Simulation summary

HSE06 on r²SCAN geometries gives an interstitial Ni solute atom in hydrogenated amorphous silicon carbonitride SiCN:H (21% H) (0 charge state, average over supercells) (remark: not checked against measurements; the glass is a bond-switching model; the guest binds to a flaw of the glass in some cells) a barrier to migrate 10 Å from its lowest site of 2.24 eV. ωB97M-V/SMD//B3LYP-D4 with no outer waters predicts that aqueous [Zr(C5H8NO4)(OH)3(H2O)] (distorted octahedral, singlet, ligand bound by 2 carboxyl O, protonated at amine N; ligand, in any protonation state: L-glutamate) has a HOMO energy of -10.346 eV, a LUMO energy (may be a diffuse state) of 0.693 eV, a continuum solvation energy of -203.5 kJ/mol and a dipole moment of 14.34 D.